First-principles data

Fe$_{2}$Ni$_{9}$Ir (space group #123)
functional: r2SCAN
bulk modulus B: 221 GPa

beta-VO(SO4) (space group Pnma)
functional: r2SCAN+U
bulk modulus B: 63 GPa